Calculated properties

formula & symmetry & case & functional & remark & result & measured \\
\hline
TiMoN2 & P-6m2 & - & DFT-PBE & - & bulk modulus 308 GPa & - \\
trigonal PbGe$_{3}$ & P3m1, no. 156 & (11$\bar{2}$0) surface, film thickness 6.3 Å & DFT-PBEsol & - & surface energy 0.62 J/m² & - \\
trigonal ordered Ga$_{0.625}$Al$_{0.375}$As & P3m1, no. 156 & neutral point defect Ga$_{Al}$ (site 3 of 3), 48 atoms per supercell, pure elements as reference & DFT-r2SCAN & doubtful: it includes the strain energy of another functional's geometry & formation energy 0.38 eV & - \\
K & Im-3m & (001) surface, 10.4 Å film & PET-MAD-S 1.6 (machine-learned potential) & - & surface energy 0.13 J/m² & K (Im-3m): mean surface energy = 0.12 J/m² \\
rhombohedral CoAg & R$\bar{3}$m, no. 166 & (11$\bar{2}$0) surface, film thickness 6.8 Å & WC & - & net magnetic moment 0.90 μB per atom & - \\
K1 O12 Rb3 Ta4 & Cm, No. 8 & - & DFT (LDA) & doubtful & hole mass (harmonic mean over directions) 5.629 m_e & - \\
cubic ordered Cs$_{0.75}$K$_{0.25}$F & Pm$\bar{3}$m, no. 221 & - & PET-MAD-S 1.6 (machine-learned potential) & - & bulk modulus 26 GPa & - \\
wurtzite BN & - & (10$\bar{1}$0) surface, film thickness 4.4 Å & DFT-PBE & - & calculated band gap 4.53 eV & bulk BN (hexagonal, P63/mmc): band gap = 6.4 eV (approximate) \\
alpha-quartz GeO$_{2}$ & P3$_{1}$21, no. 152 & (0001) surface, film thickness 5.7 Å & DFT-PBEsol & - & mean distance to the nearest neighbour 1.700 Å; distance between the film's outermost nuclei 4.830 Å; shortest distance between two atoms 1.631 Å & - \\
monoclinic MoSSe & Cm, no. 8 & two-dimensional structure, 2 ML & r2SCAN+rVV10 & - & electron affinity 4.29 eV & - \\
NaLi2N3O6 & Imm2 & - & DFT-PBEsol & doubtful & hole mass (harmonic mean over directions) 3.949 m_e & - \\
monoclinic Zr$_{2}$TiSe$_{6}$ & C2/m, no. 12 & - & r2SCAN+rVV10 & doubtful: it includes the strain energy of another functional's geometry & formation energy -1.47 eV per atom & - \\
triclinic Al$_{5}$InAs$_{2}$P$_{4}$ & P1, no. 1 & - & MACE-MPA-0+D3(BJ) (machine-learned potential) & - & shear modulus (Hill average) 39.62 GPa; Young's modulus (Hill average) 104.2 GPa; highest zone-centre vibration of the computed cell 435.8 cm⁻¹; energy of mixing from Al5InP6 and Al5InAs6 in the Cm structure -1.675 meV/atom & - \\
AgCd & R-3m & - & MS2 & - & density of states within about 0.4 eV of the Fermi level 0.250 states/eV per atom & - \\
Rb2S3 & Cmc21 & (100) surface, 7.6 Å film & HSE06@PBE & - & calculated band gap 2.69 eV & - \\
monoclinic SnGeSi$_{2}$O$_{8}$ & C2, no. 5 & - & DFT-PBEsol & - & energy of mixing from GeSiO4 and SnSiO4 in the C2221 structure 0.574 meV/atom & - \\